DFT results

We ran r2SCAN+rVV10 on SiH2I2 on the fluorinated β-Ga2O3(010) surface carrying 2.9 terminal and 8.7 bridging F atoms per nm² (intact molecule, surface coverage 0.73 nm^-2) (remark: the surface is metastable, as it has a lower form; at best metastable, as a reacted form is lower in r2SCAN+rVV10) and found that its d_min(I_ads-Ga_surf) is 2.87 Å, its largest change in I–Si bond distance upon adsorption is 0.063 Å and its largest change in Si–H bond distance upon adsorption is -0.008 Å.